| Formula | Symmetry | System | Method | Remark | Surface energy [J/m2] |
|---|---|---|---|---|---|
| orthorhombic La3Mn2N5(010) slab | Immm | 3.7-Å-thick slab | PET-OMat-S (machine-learned potential) | not the ground state | 1.1 |
| tetragonal PbSnSe2(101) slab | P4/nmm | 8.0-Å-thick slab | mBEEF | doubtful: it includes the strain energy of another functional's geometry | 0.2 |
| β-TiCu3(100) slab | - | 4.3-Å-thick slab | DFT (r2SCAN) | - | 1.8 |
| tetragonal Ca5RhPd4(110) slab | P4/mmm | 7.4-Å-thick slab | hybrid DFT (HSE06) | doubtful: it includes the strain energy of another functional's geometry | 0.8 |
| WRuNi2 | I4/mmm | (100) surface, 3.6 Å film | DFT (PBEsol) | - | 2.9 |
| monoclinic Au2Ag8In(001) slab | C2/m | 18.7-Å-thick slab | hybrid DFT (HSE06) | doubtful: it includes the strain energy of another functional's geometry | 1.0 |
| Sr2OsH6 | Fm-3m | (110) surface, 10.7 Å film | r2SCAN+SOC | - | 0.8 |
| tetragonal LaCoSb2(100) slab | P4/nmm | 8.7-Å-thick slab | DFT (PBEsol) | - | 0.9 |